Simulation summary

slab of Si(111) whose top-layer atoms are each capped with one H, etch step (*Si)SiH3 + HF(g) + H2O(g) → *SiH + H2O(g) + SiH3F(g) (HF breaking the last Si-Si back bond, with H2O as the proton's relay), 1.15 nm² surface cell by RPBE//r²SCAN+rVV10 (remark: r2SCAN+rVV10 missed its lab check on barriers) -> activation energy from the adsorbed state 1.52 eV, barrier height relative to the separated reactants 1.27 eV, E(TS) − E(adsorbed products) 2.18 eV
methyl-functionalized amorphous SiO₂ (model of SiOCH) with 2.8 Si-CH₃/nm² and 1.4 OH/nm², reaction WF6 → WF5* + F* (opening one of the surface's Si-O bonds), 1.45 nm² supercell by ωB97M-V//r²SCAN+rVV10 (remark: r2SCAN+rVV10 missed its lab check on barriers; one patch of a glass that a learned potential made; the slab may have a lower form) -> activation barrier from the adsorbed state 0.97 eV, TS energy relative to separated reactants 0.48 eV
β-Si₃N₄(0001) with surface group densities of 6.0 nm⁻² (OH) and 6.0 nm⁻² (NH), reaction N-H* + Hf(OtBu)4 → N-Hf(OtBu)3* + tBuOH (Hf(OtBu)4 = tetrakis(tert-butoxo)hafnium), 1.50 nm² supercell by optB88-vdW//r²SCAN+rVV10 (remark: r2SCAN+rVV10 missed its lab check on barriers; a higher saddle may lie on the way; the slab has a lower form) -> activation barrier from the adsorbed state 1.68 eV, TS energy relative to separated reactants 0.34 eV
hydrogen-passivated Si₀.₅Ge₀.₅(100)-(2×1) surface with a single H on every dimer atom, reaction Si-H* + SiH3Me → Si-SiH2Me* + H2 (SiH3Me = methylsilane), 1.22 nm² supercell by HSE06-D3(BJ)//r²SCAN+rVV10 (remark: r2SCAN+rVV10 missed its lab check on barriers; one random arrangement of the alloy; other bonds change too) -> activation barrier from the adsorbed state 2.16 eV, TS energy relative to separated reactants 1.79 eV